Formula, Case, Method, Remark, Result
AlCpCl adsorbed on Al/Cu-terminated η2-CuAl(001) (axes b < c < a), -, r2SCAN+rVV10//rev-vdW-DF2, the same calculation in rev-vdW-DF2 missed its lab check, formation energy w.r.t. Al(s) + CH4(g) + HCl(g) + H2(g) 4.20 eV
SiH3SiHSiH3 adsorbed on the Si-terminated NbSi2(10-12) surface pre-covered by 6.5 Br nm⁻², surface cell area 1.53 nm², rev-vdW-DF2, "this method missed its lab check on clean surfaces; the surface itself rearranges; the layer rearranges into a higher form than its reference, and a lower one may exist; an adsorbed state may be short-lived", "E_f (vs. SiH4(g), H2(g)) 0.06 eV; weakening of adsorption relative to the clean surface (positive if weaker) 1.71 eV"
O_i near the o-HfO2(100)/a-SiO2 interface, "1.2 Å into the amorphous SiO2 from interface 1, bonded to 2 O at charge +2, bonded to 1 Hf + 1 Si at charge -2, Fermi level at the VBM of orthorhombic HfO2, against O2 molecules", DFT (r2SCAN), one site in one model; not checked against measurements, formation energy for a defect charge of 0 0.83 eV; formation energy for a defect charge of -1 2.66 eV
an O vacancy near the interface of amorphous Al2O3 on ZnO(11-20), "3.9 Å into the ZnO from interface 2, at a site bonded to 4 Zn, Fermi level at the VBM of ZnO, against O2 molecules", DFT (r2SCAN), one site in one model; not checked against measurements, formation energy for a defect charge of +2 2.72 eV; formation energy for a defect charge of +1 3.67 eV; formation energy for a defect charge of 0 4.10 eV
Al(CH3)2 adsorbed on the Al/Ni-terminated (110) surface of NiAl precovered with 3.0 Me-amd per nm², "1.64 nm² cell, Me-amd: N,N'-dimethylacetamidinate", r2SCAN+rVV10//rev-vdW-DF2, the same calculation in rev-vdW-DF2 missed its lab check on clean surfaces, formation energy referenced to solid Al and gas-phase CH4 and H2 0.49 eV
SiH3SiH2 coadsorbed with a pre-existing Cp adlayer (1.9 per nm²) on Co/Si-terminated CoSi(100), surface cell area 1.56 nm², rev-vdW-DF2, this method missed its lab check on clean surfaces, "E_f (vs. SiH4(g), H2(g)) -2.44 eV"
atomic H adsorbed on Si-terminated IrSi(011) (axes b < a < c) precovered with 4.4 PF3 per nm², 1.57 nm² cell, optB88-vdW//rev-vdW-DF2, the same calculation in rev-vdW-DF2 missed its lab check on clean surfaces, E_form (ref. H2(g)) -0.29 eV; weakening of adsorption relative to the clean surface (positive if weaker) 0.00 eV
HfNBr3 on the Hf/N-terminated (100) surface of HfN, -, rev-vdW-DF2, this method missed its lab check, formation energy w.r.t. Hf(s) + HBr(g) + NH3(g) + H2(g) -8.40 eV
B(ads) on Ru(0001) predosed with B to 23.6 atoms per nm², surface cell area 1.02 nm², RPBE//rev-vdW-DF2, the same calculation in rev-vdW-DF2 missed its lab check on clean surfaces; the surface itself rearranges; the layer has a lower arrangement that the search missed; the search may have missed a lower arrangement of the layer, "E_f (vs. BH3(g), H2(g)) -0.68 eV; weakening of adsorption relative to the clean surface (positive if weaker) 0.20 eV"
atomic N adsorbed on Al-terminated D023-ZrAl3(110), -, RPBE//rev-vdW-DF2, the same calculation in rev-vdW-DF2 missed its lab check, "E_f (vs. NH3(g), H2(g)) -0.11 eV"
CH3NCH adsorbate on Al/Cu-terminated θ-phase CuAl2(101), -, RPBE//rev-vdW-DF2, the same calculation in rev-vdW-DF2 missed its lab check, "formation energy referenced to gas-phase CH4, NH3 and H2 3.03 eV"
single hydrogen atom at an oxygen vacancy site in a-SnO2, "average over sites, Fermi energy at the conduction band bottom, with respect to ½O2 and ½H2", hybrid DFT (HSE06), "a learned potential made the glass; not checked against measurements; some of its traps are shallow in r2SCAN, and may ionise in a larger cell; at some sites another trap is over 1 eV lower", energy of formation for charge state -1 4.23 eV
near-interfacial N_i defect in a SiO2/Si3N4 stack, "amorphous SiO2 layer, 1.2 Å away from interface 1, bonded to 1 nitrogen when the charge is +3 and to 3 silicon when it is -3, Fermi level at the top of the valence band of amorphous Si3N4, with respect to N2 molecules", DFT (r2SCAN), one site in one model; the defect moves or rebonds away from this site; its depth differs with its charge; not checked against measurements, formation energy for a defect charge of +1 2.70 eV; formation energy for a defect charge of -1 3.60 eV
nitrogen on the oxygen site near the interface of SiO2 on polar-face GaN, "1.3 Å into the amorphous SiO2 from interface 1, the Ga face, (0001), of GaN against SiO2, at a site bonded to 1 Ga + 1 Si, Fermi level at the VBM of GaN, against N2 molecules and O2 molecules", hybrid DFT (HSE06), one site in one model; includes a wider rearrangement of the stack; not checked against measurements, formation energy for a defect charge of +2 3.25 eV
interstitial H near the pseudomorphic Al0.5Ga0.5N/GaN(0001) interface, "2.7 Å into the GaN from interface 1, the Ga face, (0001), of GaN against Al0.5Ga0.5N, bonded to 1 N at charge +1, bonded to 3 Ga at charge -1, Fermi level at the VBM of GaN, against H2 molecules", DFT (r2SCAN), one site in one model; not checked against measurements, formation energy for a defect charge of +1 -0.09 eV; formation energy for a defect charge of 0 2.93 eV
Mo(cyclo[C(CH2)CHCHCHCHCH])(PhMe) adsorbed on Mo(110) precovered with 9.1 O per nm², surface cell area 1.75 nm², r2SCAN+rVV10//rev-vdW-DF2, the same calculation in rev-vdW-DF2 missed its lab check on clean surfaces, formation energy referenced to solid Mo and gas-phase CH4 and H2 14.09 eV
N_O defect near the interface between amorphous HfO2 and the amorphous InGaZn4O7 beneath it, "0.7 Å into the amorphous HfO2 from interface 2, at a site bonded to 3 Hf, Fermi level at the VBM of amorphous InGaZn4O7, against N2 molecules and O2 molecules", hybrid DFT (HSE06), one site in one model; includes a wider rearrangement of the stack; not converged with the cell's size; not checked against measurements, formation energy for a defect charge of +2 0.83 eV
Pt(CH3)3Cp adsorbed on Si-terminated PtSi(011) (axes b < a < c) precovered with 15.8 Si per nm², 1.58 nm² cell, RPBE//rev-vdW-DF2, the same calculation in rev-vdW-DF2 missed its lab check on clean surfaces; the search may have missed a lower arrangement of the layer, formation energy (against Pt(CH3)3Cp(g)) 0.40 eV
O_i in a-In-Ga-Zn-O (In:Ga:Zn = 2:1:2), "site that relaxes to a peroxide ion in charge state 0, with one O bonded to Ga at 2.12 Å and In at 2.23 Å and the second O to Ga at 1.94 Å and Zn at 1.97 Å, EF = E_CBM, μ referenced to ½O2", hybrid DFT (HSE06), "a learned potential made the glass; not checked against measurements, and a related check on crystals missed; one site in one model", energy of formation for charge state -2 -0.87 eV
Ge vacancy near the interface of pseudomorphic Si0.5Ge0.5 on Si(001), "7.7 Å into the Si0.5Ge0.5 from interface 1, site bonded to 3 Ge + 1 Si, EF at the Si0.5Ge0.5 VBM, vs. Ge", DFT (r2SCAN), one site in one model; the defect moves or rebonds away from this site; not checked against measurements, formation energy for a defect charge of -2 3.08 eV
Ni(CH2CHCH2)Cp adsorbed on Ni-terminated δ-Ni2Si(100) (axes b < a < c) precovered with 3.8 Cl per nm², 1.05 nm² cell, RPBE//rev-vdW-DF2, the same calculation in rev-vdW-DF2 missed its lab check on clean surfaces, formation energy relative to gaseous Ni(CH2CHCH2)Cp 0.26 eV; weakening of adsorption relative to the clean surface (positive if weaker) 1.56 eV
O_i in a-In-Ga-Zn-O (In:Ga:Zn = 2:1:1), "site whose relaxed geometry at charge 0 is a peroxide anion, neighbors In at 2.12 and 2.22 Å for one O, Zn at 2.01 Å and In at 2.16 Å for its partner, EF at the bottom of the conduction band, ½O2 as reference", DD-PBE0, "a learned potential made the glass; not checked against measurements, and a related check on crystals missed; a single hole may be bound too weakly; one site in one model", energy of formation for charge state -1 0.24 eV
CHCH(CH)O adsorbed on Rh(100), -, RPBE//rev-vdW-DF2, the same calculation in rev-vdW-DF2 missed its lab check, "formation energy referenced to gas-phase CH4, H2O and H2 5.21 eV"
Hf(cyclo[CCHCHCHCH])CpCl2 adsorbed on Si-terminated HfSi(210) (axes b < c < a), -, optB88-vdW//rev-vdW-DF2, "the same calculation in rev-vdW-DF2 missed its lab check; an adsorbate's ring lies on the surface, and has nearly left its metal", formation energy w.r.t. Hf(s) + CH4(g) + HCl(g) + H2(g) 4.74 eV